DFT results

| crystal | space group | theory | result |
|---|---|---|---|
| antifluorite lithium oxide | - | GW (G0W0 from PBE) | calculated direct band gap 7.650 eV |
| Co4PdAl5 | P4/mmm, no. 123 | HSE06 | calculated band gap 0.0 eV |